First-principles data

* triclinic Na$_2$RuIrO$_6$ in P-1: r²SCAN+rVV10 magnetic moment per atom 0.00 μB per atom
* low-temperature Li$_3$AsO$_4$, ion: Li, by: vacancy, directions: 1: r²SCAN (on a learned potential's structures, which DFT didn't relax again where its forces were small, with any size correction from that potential's own relaxations) lithium vacancy migration energy 0.58 eV
* monoclinic Sc$_7$U$_2$S$_{10}$ in Pm: r2SCAN meta-GGA ΔE$_f$ -2.07 eV per atom
* LuP3O9 in R32, No. 155: DD-r²SCANH with spin-orbit coupling minimum direct energy gap less the fundamental gap with the dielectric-dependent hybrid DD-r²SCANH 0.00 eV
* tetragonal LuBiO$_4$ in I-4m2: HSE06 hybrid DFT average volume per atom 15.7 Å³/atom
* monoclinic AsTe$_2$ in C2: r²SCAN+rVV10 ρ$_{calc}$ 5.68 g/cm^3, energy relative to the most stable decomposition products 39 meV/atom, energy of cohesion 2.66 eV per atom
* tetragonal spinel CdMn$_2$O$_4$: r²SCAN+U ρ$_{calc}$ 5.66 g/cm^3, energy relative to the most stable decomposition products -26 meV/atom
* cubic Mg$_4$Sb$_2$Te in Fd-3m: DFT (PBE) theoretical band gap E$_g$ 0.55 eV